Simulation summary

- HfO2 in Pca21, Zr on Hf's site next to interstitial O, charge 0, at a 3-fold site of O, C1 symmetry: RPBE at r2SCAN's lattice O–O bond length at the defect 1.462 Å